Calculated properties

Within r2SCAN+rVV10, Ba2 Mn1 Pu1 S5 [Cmc2_1] is found to have an atomic volume of 26.0 Å^3/atom.